Crystal  Space group  Case  Method  Result
monoclinic germanium phosphide  -  magnesium in an interstitial position  r2SCAN+rVV10, against HSE06's band edges  defect's donor level, below the conduction-band bottom 0.52 eV; defect's deepest level, from the nearer band edge 0.52 eV
Ca2PtRhO6  C2/m  -  DFT (r2SCAN)  largest atomic moment 0.47 μB; magnetisation 0.00 T; lead of parallel spins over the best other order -10 meV per magnetic atom
Ba$_{4}$Zn$_{3}$Al  No. 25  -  DFT (r2SCAN)  formation energy -0.2 eV per atom
Y$_{3}$Pd$_{2}$  No. 148  (21$\bar{3}$1) face  DFT (r2SCAN)  surface energy 1.1 J/m²
BaSbO$_{2}$Cl  No. 63  -  DFT (r2SCAN)  electronic permittivity by r2SCAN 3.83
Ti$_{4}$VSi$_{3}$  No. 140  (411) face  DFT (r2SCAN)  surface energy 2.3 J/m²
Ba$_{4}$CaPdSi$_{8}$B$_{4}$O$_{28}$  No. 42  -  DFT (r2SCAN)  formation energy -3.0 eV per atom
Cu2GaSe3  Cc  -  hybrid DFT (HSE06)  magnetic moment 0.0 μB per atom